With r²SCAN, we obtain for Ba3Cu2Ga in C2/m a density of 4.47 g/cm³, an energy above competing phases of 10 meV/atom, a cohesive energy of 2.97 eV/atom and a states at Fermi level of 0.67 per eV per atom.
With r2SCAN+rVV10, we obtain for niobium dioxide (NbO2) in P21/c a density of 5.94 g/cm³ and a cohesive energy of 7.00 eV/atom. Experiment gives NbO2 (I41/a) a density of 5.9 g/cm³ (single crystal, 293 K). Experiment gives NbO2 (tetragonal, I41/a) a cohesive energy of 6.9272 eV per atom (0 K).
With r2SCAN+rVV10, we obtain for Rb2PbSn intermetallic in C2/c a density of 4.80 g/cm³, an energy above competing phases of 16 meV/atom and a cohesive energy of 2.41 eV/atom.
With r²SCAN, we obtain for Co11Ni2Ga3 intermetallic in R-3m a density of 8.88 g/cm³, an energy above competing phases of 61 meV/atom, a cohesive energy of 4.44 eV/atom and a states at Fermi level of 0.69 per eV per atom.
With r²SCAN, we obtain for Ru2TaIn in Fm-3m a density of 13.04 g/cm³, an energy above competing phases of -83 meV/atom and a cohesive energy of 6.17 eV/atom.
With r²SCAN, we obtain for BaLaNb2O7 in Imma a density of 6.04 g/cm³, an energy above competing phases of 111 meV/atom, a cohesive energy of 6.69 eV/atom and a states at Fermi level of 0.25 per eV per atom.
With r²SCAN, we obtain for MoMnCo2 intermetallic in Cmcm (treated as non-magnetic) a density of 9.76 g/cm³, a cohesive energy of 4.26 eV/atom and a states at Fermi level of 0.668 per eV per atom.
Calculations on the lithium bismuth oxide Li5BiO in P21/c with r²SCAN yield a density of 4.03 g/cm³, an energy above competing phases of 19 meV/atom and a cohesive energy of 3.05 eV/atom.
Calculations on the lanthanum bismuth ruthenium oxide LaBiRuO5 in P21/c with r2SCAN+rVV10 yield a density of 8.47 g/cm³, an energy above competing phases of 26 meV/atom, a cohesive energy of 5.53 eV/atom and a states at Fermi level of 0.14 per eV per atom.
Calculations on NiTiMoO6 in Pbcn with r2SCAN+U yield a density of 5.23 g/cm³ and an energy above competing phases of 3 meV/atom.
With r2SCAN+U, we obtain for MgMn8V3W4O24 in R3 a density of 6.52 g/cm³ and an energy above competing phases of 52 meV/atom.
Calculations on the magnesium titanium oxide MgTi2O4 in R3m with r²SCAN yield a density of 4.01 g/cm³, an energy above competing phases of 20 meV/atom, a cohesive energy of 6.30 eV/atom and a states at Fermi level of 0.33 per eV per atom. Experiment gives MgTi2O4 (spinel, Fd-3m) a density of 4.05 g/cm³ (pycnometry).
With r²SCAN, we obtain for Pb4Ni4O13 in F-43m a density of 8.90 g/cm³, a cohesive energy of 4.12 eV/atom and a states at Fermi level of 0.557 per eV per atom.
With r²SCAN, we obtain for LaMg3N3 in I4132 a density of 4.05 g/cm³, an energy above competing phases of 258 meV/atom and a cohesive energy of 4.18 eV/atom.
With r²SCAN, we obtain for CaLaScHfO6 in P21 a density of 6.33 g/cm³, an energy above competing phases of 5 meV/atom and a cohesive energy of 7.08 eV/atom.
With r²SCAN, we obtain for the tantalum germanide Ta5Ge in R-3m a density of 15.03 g/cm³, an energy above competing phases of 213 meV/atom, a cohesive energy of 7.29 eV/atom and a states at Fermi level of 0.79 per eV per atom.